compound & space group & method & heat of formation [eV atom⁻¹] \\
\hline
Y2BiO2 & I4/mmm & LDA & -3.00 \\